Computed values

Be on B's site next to interstitial H in BN (space group F-43m) (charge 0, Cs symmetry, local vibrational mode: the 2nd highest of 2, a bend or wag of H across its bond to N) was studied in r²SCAN, where its harmonic frequency equals 1738 cm-1, its harmonic wavenumber with deuterium substituted for the hydrogen atom of the defect equals 1340 cm-1 and its harmonic wavenumber after ¹⁴N → ¹⁵N isotope substitution at an N site 1.02 Å from the defect H atom equals 1734 cm-1.